First-principles data

## clean Ru(0001), Ru atom (in C5H5Ru; bonded to 5 C, and to 3 Ru of the surface) of the adsorbed product of the step RuCp2 → Ru(C5H5)* + C5H5*, coverage 0.99 per nm²
r²SCAN+rVV10 results
remark: the product may have lower forms
shortest bond length Ru-C: 2.27 Å
longest bond length Ru-C: 2.29 Å
shortest bond length Ru-Ru (to the surface): 2.42 Å
longest bond length Ru-Ru (to the surface): 2.47 Å
height above the adsorbate-free surface's top heavy atom: 1.8 Å

## wurtzite GaN (P63mc), Al on Ga's site next to interstitial H, charge +1, Cs symmetry, local vibrational mode: the 2nd highest of 6
HSE06 at r²SCAN's lattice results
remark: may lie within the host's longitudinal optical band
harmonic wavenumber: 762 cm-1

## InGaZnO4 in the amorphous state, O atom (neighbours Ga at 1.89 Å (which has 4 O), Ga at 1.90 Å (5 O), In at 2.08 Å (6 O)), defect-free, quenched sample 2, 1 eV broadening, energy scale calibrated to ZnO's measured peak
r²SCAN with a full core hole results
remark: such values missed their lab check; a learned potential made the glass
onset of the O K-edge absorption (where the cross-section reaches 0.25 Mb): 532.33 eV
centroid of the O K-edge absorption (over 528 to 548 eV): 538.86 eV
peak energy of the O K-edge absorption (1st of 3 peaks): 533.9 eV
peak energy of the O K-edge absorption (2nd of 3 peaks): 536.8 eV
peak energy of the O K-edge absorption (3rd of 3 peaks): 540.0 eV

## Al(CH3)3I adsorbate on Cu(111)
rev-vdW-DF2 results
remark: an adsorbate has partly split
shortest bond from adsorbate I to surface Cu: 2.72 Å
longest Al-C bond length within the adsorbate: 1.98 Å
Al-I bond length within the adsorbate: 3.10 Å

## gaseous WH2F3⁺, singlet, cation of: trifluorodihydridotungsten
ωB97X-D3(BJ) results
zero-point energy: 0.669 eV
lowest harmonic wavenumber: 171 cm-1
highest harmonic wavenumber: 2180 cm-1

## Si nitride Si-N bond cleavage by F⁻ (Si(OH)3-NH2 cluster, water as solvent), 3 further explicit waters, etchant at 1 mol/L, associative path
r²SCAN-D4/SMD//B3LYP-D4 results
remark: this method missed its lab check; ωB97M-V's Si-N barriers are far below those from measured etch rates
Gibbs energy barrier at 25 °C (largest rise from the reactants or any minimum reached first): 33.5 kJ/mol
log10 of the Eyring rate per bond in s⁻¹ (25 °C, 1 mol/L of etchant): 6.9

## As1 Ga1, Ga monovacancy, charge -1, spin 1, about C3v symmetry, nucleus: Ga with 4 As at 2.43 to 2.48 Å, 4.58 Å from the atom with the most spin, mean of 3 alike
hybrid DFT (HSE06) results
remark: probably depends on the cell's size
net spin on the atom (in its Voronoi cell): 0.006 electrons
net s spin on the atom (in its PAW sphere): 0.001 electrons
net p spin on the atom (in its PAW sphere): 0.006 electrons
net d spin on the atom (in its PAW sphere): 0.001 electrons

## [RuF(H2O)5]²⁺(aq) ⇌ [RuF(OH)(H2O)4]⁺(aq) + H⁺(aq)
ωB97M-V/SMD//B3LYP-D4 with 12 explicit outer waters results
remark: this method missed its lab check; the method's mean absolute error on like measurements is 1.6 log units
pKa at 25 °C: 3.4
standard Gibbs energy of reaction at 25 °C: 19.6 kJ/mol

## rutile TiO2 with 0.9 substitutions per nm² (2 Cl for one O) on its originally clean (110) facet, reaction O(surface) + 2 HCl(g) → 2 Cl(surface) + H2O(g), 1.15 nm² cell
HSE06//r²SCAN+rVV10 results
remark: not checked against measurements; a rebuilt layer, which a real surface needn't reach; sensitive to the slab's thickness
mean reaction energy (from zero up to this coverage): -1.04 eV

## amorphous In-Ga-Zn oxide (In:Ga:Zn = 2:1:1), In atom (neighbours O at 2.08, 2.12, 2.15 and 2.28 Å; nearest metal Ga at 3.06 Å; 1.82 Å from the defect) with the most spin in its sphere at an O vacancy (charge +1; the missing O was bonded to 3 In; nearest metals In at 1.8 Å, In at 2.1 Å, In at 2.3 Å, In at 3.1 Å and Ga at 3.3 Å)
LAK on r²SCAN geometries results
remark: not checked against measurements; a learned potential made the glass; it may ionize in a larger cell; the isotropic part lacks core polarization; this form is never the stable one in HSE06
isotropic ¹¹⁵In hyperfine coupling: 3250 MHz
principal ¹¹⁵In hyperfine value (smallest in size): 3177 MHz
principal ¹¹⁵In hyperfine value (middle in size): 3179 MHz
principal ¹¹⁵In hyperfine value (largest in size): 3394 MHz

## a free-standing (010) film of 5 cation layers cut from monoclinic (P21/c) HfO2, bare
one-shot HSE06 on r²SCAN+rVV10 orbitals and geometries results
remark: this method missed its lab check; it may have no barrier to the lower form; only metastable; the k-mesh can miss a band edge
ionisation energy (from the bulk band edge, face with the higher vacuum level): 9.00 eV
ionisation energy (from the bulk band edge, face with the lower vacuum level): 8.93 eV

## As1 Hg1 Pd5 (No. 123), r2SCAN structure
HSE06 + Boltzmann transport with a constant relaxation time results
remark: the same calculation in r2SCAN missed its lab check on Hall coefficients for a constant mean free path; a component's sign depends on the scattering that is assumed
ordinary weak-field Hall coefficient at 295 K (negative if electron-like) (field along a): 1.02 ×10⁻¹⁰ m³/C
ordinary weak-field Hall coefficient at 295 K (negative if electron-like) (field along c): -1.01 ×10⁻¹⁰ m³/C
ordinary weak-field Hall coefficient at 295 K (negative if electron-like) (averaged over directions): 0.345 ×10⁻¹⁰ m³/C

## SrTiO3 (perovskite, 8 f.u. cell, 6 La in place of Sr, 6 Al in place of Ti), one quasi-random cell, stress-free, space group Ama2, pseudocubic axes a ≤ b ≤ c
DFT (LDA) results
remark: not checked against measurements
lattice constant a: 3.769 Å
lattice constant b: 3.781 Å
lattice constant c: 3.781 Å
volume per formula unit: 53.87 Å³
mean bond angle at the anions that join octahedra: 168.7 degrees
largest deviation of a cell angle from 90°: 0.3 degrees

## the gas-phase dissociative ionization e⁻ + SiMe2(OiPr) → SiMe2 + OiPr⁺ (rearranged) + 2 e⁻
r²SCAN-D4//ωB97X-D3(BJ) results
remark: not checked against measurements
thermochemical threshold energy at 0 K: 9.62 eV

## W-on-Ga substitutional defect near the amorphous Al2O3/amorphous InGaZnO4 heterointerface, 2.4 Å into the amorphous InGaZnO4 from interface 1
HISS results
remark: one site in one model; shallow levels aren't counted
stable charge with the Fermi level at the VBM of amorphous InGaZnO4: 3 e
stable charge with the Fermi level at the CBM of amorphous InGaZnO4: 2 e

## zinc-blende SiGe, defect pair of a P dopant on a Ge site and a Si monovacancy, an ordered alloy, charge 0, spin 1/2, about Cs symmetry, nucleus: Si with 4 Ge at 2.40 to 2.41 Å, 6.1 Å from the atom with the most spin, mean of 2 alike
r²SCAN on HSE06 geometries results
remark: the isotropic part lacks core polarization
isotropic ²⁹Si hyperfine coupling a: -14.1 MHz
axial ²⁹Si hyperfine coupling b (A∥ = a + 2b): -2.47 MHz

## CH2CNH adsorbed on Si-terminated NiSi2(111)
rev-vdW-DF2 results
remark: this method missed its lab check
adsorption energy (negative if bound): -2.02 eV
formation energy (against CH4(g), NH3(g) and H2(g)): 2.28 eV

## Si2N2O in the amorphous state, one Ar atom, at one cell's lowest site, centred 2.42 Å from the nearest atom of the undisturbed glass, closest contact Ar to O 2.61 Å
r²SCAN on r²SCAN+rVV10 geometries results
remark: not checked against measurements; a learned potential made the glass
solution energy (from the free gas, negative if bound): 1.13 eV

## amorphous SiO2 with 4.1 OH per nm², reaction O-[C3H9Si]* + Hf(NO3)4 → O-Hf(NO3)3* + [C3H9Si]NO3 at a full inhibitor layer of (dimethylamino)trimethylsilane (bound by SiMe3(NMe2) + H* → SiC3H9* + C2H7N; 2.8 per nm²), 1.45 nm² cell
r²SCAN+rVV10 results
remark: one patch of a glass that a learned potential made; the slab has a lower form
Bader charge of the reacting Si atom at the transition state: 2.92 e
Bader charge of the reacting Hf atom at the transition state: 2.73 e

## Al in place of one Ru atom in the top plane of the Al/Ru-terminated RuAl(110) surface
RPBE on rescaled rev-vdW-DF2 geometries results
remark: the same calculation in rev-vdW-DF2 missed its lab check on pure metals
substitution energy (Al taken from solid Al, Ru returned to solid Ru): -0.82 eV
segregation energy (from the like site 4.2 Å deep, negative if this site is favored): -1.09 eV

## gaseous C2H3⁻, singlet, anion of: vinyl radical
ωB97X-D3(BJ) results
C-C distance: 1.352 Å
shortest C-H bond length: 1.099 Å
longest C-H bond length: 1.116 Å

## Si-terminated tetragonal WSi2(112) surface with one Si atom at 2.5 Å depth replaced by Br
RPBE on rescaled rev-vdW-DF2 geometries results
remark: the same calculation in rev-vdW-DF2 missed its lab check on pure metals; metastable, as a structure with a displaced host atom lies lower
substitution energy (Br taken from gaseous HBr minus ½ H2, Si returned to solid Si): 4.56 eV
segregation energy (from the like site 4.4 Å deep, negative if this site is favored): -0.12 eV

## gaseous CuCl(OH)⁺, triplet, cation of: chloro(hydroxo)copper
r²SCAN-D4//ωB97X-D3(BJ) results
remark: the singlet is spin-contaminated, so the true gap is probably about twice this; a ground state's spin is unsure
electronic energy of the singlet relative to the triplet: 0.20 eV

## wurtzite GaN with B on 20.8% of the cation sites, stress-free, one quasi-random Ga38B10N48 cell, uniform polarization reversal through the layered hexagonal structure
r²SCAN+rVV10 results
remark: not checked against measurements
switching barrier: 411.3 meV per formula unit
energy of the reversed state relative to the start, with the dopants left in place: 7.4 meV per formula unit